DFT results

Within DFT (r2SCAN), a Ga atom (bonded to 4 O; 3.77 Å from the defect) at an O vacancy (charge 0; the missing O was bonded to 1 In, 1 Ga and 2 Zn; nearest metals In at 1.5 Å, Ga at 1.8 Å, Zn at 2.2 Å, Zn at 2.7 Å and Ga at 3.5 Å) in amorphous InGaZnO4 quenched at 3 K/ps (remark: not checked against measurements; a learned potential made the glass; includes a lasting rearrangement of the glass; with the core hole its sign may differ) is found to have an initial-state Ga 1s core-level binding energy shift relative to the Ga average in the defect-free film of -0.38 eV and a Ga 1s BE shift (initial state only, same atom, defective minus pristine) of -0.35 eV.